DFT results

- monoclinic Ag$_2$Ca$_3$Ba$_2$ in C2/m, no. 12: r2SCAN meta-GGA formation energy from the elements -0.16 eV per atom
- monoclinic BeRbCl$_3$ in C2/m, no. 12: rev-vdW-DF2 theoretical largest eigenvalue gap in the neighborhood of the Fermi level 5.334 eV, theoretical ε(lowest unoccupied) − ε(highest occupied) 5.334 eV
- tetragonal In$_2$AsBi (1 1 0) in I$\bar{4}$2d, no. 122, d$_{slab}$ = 9.2 Å: PBEsol+D3 (remark: doubtful: it includes the strain energy of another functional's geometry) γ$_{surf}$ 0.56 J/m^2
- TiTe5 in Cmcm, sheet, 1 layer: rVV10 cleavage energy E$_{cl}$ 0.35 J/m^2
- hexagonal BiPtBa in P6$_3$/mmc, no. 194: r2SCAN meta-GGA DOS within ~0.4 eV of E$_F$ 0.734 states/eV per atom
- Bi4Sb2SeTe8 in P3m1, neutral Bi-on-Sb antisite (site 2 of 2), 45-atom cell: r2SCAN+rVV10 theoretical largest eigenvalue gap in the neighborhood of the Fermi level 0.485 eV, theoretical ε(lowest unoccupied) − ε(highest occupied) 0.485 eV
- rhombohedral Y$_2$CS in R$\bar{3}$m, no. 166, Va$_{Y}$ (q = 0) defect, supercell of 28 atoms: r2SCAN+rVV10 theoretical largest eigenvalue gap in the neighborhood of the Fermi level 0.525 eV, theoretical ε(lowest unoccupied) − ε(highest occupied) 0.000 eV
- tetragonal Mo$_2$Nb in I4/mmm, no. 139: DFT-LDA (remark: doubtful: it includes the strain energy of another functional's geometry) formation energy from the elements -0.09 eV per atom